ordered Sn0.125Si0.875 (space group P-43m), -1% biaxial strain in the (001) plane / GGA-PBE / min. optical phonon freq. at Γ (imag. as negative) 93.83 cm⁻¹